{"formula": "rhombohedral Y4CuTe3", "sg": "R-3m", "xc": "r2SCAN+rVV10", "bulk modulus B [GPa]": 65}